Calculated properties

Q: What does r²SCAN give for a neutral As vacancy in B4P2AsSb in P-4m2 (32-atom cell, from the pure elements)?
A: The formation energy E_f is 5.38 eV.

Q: What does DFT-LDA give for tetragonal Nb2RhCo in P4/mmm (remark: doubtful)?
A: The mean carrier speed at the Fermi energy is 3.778 10⁵ m/s.

Q: What does r²SCAN give for the (10-10) facet of hexagonal NbMnAs in P-62m (22.3 Å film) (remark: not the ground state)?
A: The DOS within ~0.2 eV of EF is 0.661 states/eV per atom, the electron spin polarization in an energy window around EF is -8.60 % and the largest atomic spin magnetic moment is 4.171 Bohr magnetons.

Q: What does r²SCAN give for P on the Se site (PSe) in rhombohedral CaYSe2 in R-3m (1 in 14)?
A: The unit cell dimension a is 4.099 Å, the c-axis length is 20.40 Å, the avg. dopant–NN distance (6 neighbors) is 2.808 Å and the relative variation of the volume per atom is -0.043 %.

Q: What does r2SCAN+SOC give for As on the N site (AsN) in Ti2ZnN MAX phase (1 in 8) (remark: doubtful: it includes the strain energy of another functional's geometry)?
A: The substitution energy E_sub is 5.32 eV.

Q: What does SevenNet-0 (machine-learned potential) give for ScRhCuAl in F-43m?
A: The B0 is 140 GPa.

Task: estimate the HSE result for monoclinic In4GaAlN3As3 in Cm (remark: doubtful: it includes the strain energy of another functional's geometry).
Answer: energy relative to the composition-weighted average of Ga5AlN3As3 and In5AlN3As3 in their P31m forms -42.78 meV/atom

Task: estimate the GGA-PBEsol result for the (110) facet of orthorhombic sodium peroxide in Cmce (6.4 Å film).
Answer: surface energy σ 0.56 J/m2

Task: estimate the r2SCAN+D3(BJ)-ATM result for orthorhombic NbRuP in Pnma.
Answer: DOS within ~0.4 eV of EF 0.364 states/eV per atom

Q: What does HSE give for the (10-10) surface of CaC6 in R-3m (5.0 Å film)?
A: The calculated electronic band gap is 0.00 eV.
Experimentally, bulk CaC6 (R-3m) has a band gap of 0 eV (a metal, no gap).

Q: What does GGA-PBEsol give for a (001) film of Ti3SiC (about 12 Å thick (on the ordered crystal's own axes))?
A: The workfunction is 4.03 eV.

Task: estimate the r2SCANh result for Pd on the Ti site (PdTi) in lithium niobate-type magnesium titanate (1 in 8).
Answer: calculated largest spacing between adjacent energy levels near the Fermi level 3.033 eV and calculated HOMO-LUMO energy gap ΔEHL 3.033 eV
When undoped MgTiO3 (R-3) is measured, the band gap is 3.7 eV (298 K).